Calculated properties

r2SCAN+rVV10 run on amorphous Sn76Si24 oxide (remark: a learned potential made the glass) finished: harmonic heat capacity at 500 K = 0.502 kJ/(kg K), harmonic heat capacity at 600 K = 0.523 kJ/(kg K)
r2SCAN+rVV10 run on amorphous H32N31Si30B7 at 2.419 g/cm³ (remark: a learned potential made the glass) finished: harmonic heat capacity at 100 K = 0.214 kJ/(kg K), harmonic heat capacity at 150 K = 0.383 kJ/(kg K), harmonic heat capacity at 200 K = 0.546 kJ/(kg K), harmonic heat capacity at 250 K = 0.698 kJ/(kg K), harmonic heat capacity at 300 K = 0.834 kJ/(kg K), harmonic heat capacity at 400 K = 1.05 kJ/(kg K)
r2SCAN+rVV10 run on Hf30.2Al3.7O66 glass (remark: a learned potential made the glass) finished: harmonic heat capacity at 100 K = 0.119 kJ/(kg K), harmonic heat capacity at 150 K = 0.176 kJ/(kg K), harmonic heat capacity at 200 K = 0.223 kJ/(kg K), harmonic heat capacity at 250 K = 0.258 kJ/(kg K), harmonic heat capacity at 300 K = 0.284 kJ/(kg K), harmonic heat capacity at 400 K = 0.318 kJ/(kg K)
r2SCAN+rVV10 run on Si32Ca2O66 glass (remark: a learned potential made the glass) finished: harmonic heat capacity at 500 K = 0.961 kJ/(kg K), harmonic heat capacity at 600 K = 1.03 kJ/(kg K)
r2SCAN+rVV10 run on antimony-sulfur glass (27 at.% Sb and 73 at.% S) (remark: a learned potential made the glass) finished: harmonic heat capacity at 500 K = 0.427 kJ/(kg K), harmonic heat capacity at 600 K = 0.432 kJ/(kg K)
r2SCAN+rVV10 run on Si26.4Al14.8O26.5N32.3 glass (remark: a learned potential made the glass) finished: harmonic heat capacity at 100 K = 0.195 kJ/(kg K), harmonic heat capacity at 150 K = 0.354 kJ/(kg K), harmonic heat capacity at 200 K = 0.498 kJ/(kg K), harmonic heat capacity at 250 K = 0.622 kJ/(kg K), harmonic heat capacity at 300 K = 0.725 kJ/(kg K), harmonic heat capacity at 400 K = 0.877 kJ/(kg K)
r2SCAN+rVV10 run on amorphous Si18Se39S28Te15 (remark: a learned potential made the glass) finished: harmonic heat capacity at 500 K = 0.373 kJ/(kg K), harmonic heat capacity at 600 K = 0.378 kJ/(kg K)
r2SCAN+rVV10 run on indium-tellurium-selenium glass (8 at.% In, 20 at.% Te and 72 at.% Se) (remark: a learned potential made the glass) finished: harmonic heat capacity at 500 K = 0.269 kJ/(kg K), harmonic heat capacity at 600 K = 0.270 kJ/(kg K)
r2SCAN+rVV10 run on germanium-tellurium-selenium glass (8 at.% Ge, 42 at.% Te and 50 at.% Se) (remark: a learned potential made the glass) finished: harmonic heat capacity at 100 K = 0.195 kJ/(kg K), harmonic heat capacity at 150 K = 0.221 kJ/(kg K), harmonic heat capacity at 200 K = 0.233 kJ/(kg K), harmonic heat capacity at 250 K = 0.240 kJ/(kg K), harmonic heat capacity at 300 K = 0.243 kJ/(kg K), harmonic heat capacity at 400 K = 0.247 kJ/(kg K)
r2SCAN+rVV10 run on indium-germanium-arsenic-selenium glass (9 at.% In, 10 at.% Ge, 29 at.% As and 52 at.% Se) (remark: a learned potential made the glass) finished: harmonic heat capacity at 500 K = 0.304 kJ/(kg K), harmonic heat capacity at 600 K = 0.306 kJ/(kg K)
r2SCAN+rVV10 run on Zn20.6In16.8Sn5.6O57 glass (remark: a learned potential made the glass) finished: harmonic heat capacity at 500 K = 0.470 kJ/(kg K), harmonic heat capacity at 600 K = 0.482 kJ/(kg K)
r2SCAN+rVV10 run on silicon-oxygen-hydrogen glass (78 at.% Si, 10 at.% O and 12 at.% H, 2.380 g/cm3) (remark: a learned potential made the glass) finished: harmonic heat capacity at 500 K = 0.904 kJ/(kg K), harmonic heat capacity at 600 K = 0.939 kJ/(kg K)
r2SCAN+rVV10 run on Al28.3Li8.5Ti5.5O57.7 glass (remark: a learned potential made the glass) finished: harmonic heat capacity at 100 K = 0.248 kJ/(kg K), harmonic heat capacity at 150 K = 0.434 kJ/(kg K), harmonic heat capacity at 200 K = 0.595 kJ/(kg K), harmonic heat capacity at 250 K = 0.726 kJ/(kg K), harmonic heat capacity at 300 K = 0.827 kJ/(kg K), harmonic heat capacity at 400 K = 0.965 kJ/(kg K)
r2SCAN+rVV10 run on germanium-arsenic-antimony-selenium glass (23 at.% Ge, 18 at.% As, 18 at.% Sb and 41 at.% Se) (remark: a learned potential made the glass) finished: harmonic heat capacity at 500 K = 0.290 kJ/(kg K), harmonic heat capacity at 600 K = 0.292 kJ/(kg K)
r2SCAN+rVV10 run on Si30.2Al3.7O66 glass (remark: a learned potential made the glass) finished: harmonic heat capacity at 100 K = 0.258 kJ/(kg K), harmonic heat capacity at 150 K = 0.410 kJ/(kg K), harmonic heat capacity at 200 K = 0.538 kJ/(kg K), harmonic heat capacity at 250 K = 0.646 kJ/(kg K), harmonic heat capacity at 300 K = 0.737 kJ/(kg K), harmonic heat capacity at 400 K = 0.877 kJ/(kg K)
r2SCAN+rVV10 run on Si27.9Al8.8O51.9N11.4 glass (remark: a learned potential made the glass) finished: harmonic heat capacity at 500 K = 0.977 kJ/(kg K), harmonic heat capacity at 600 K = 1.04 kJ/(kg K)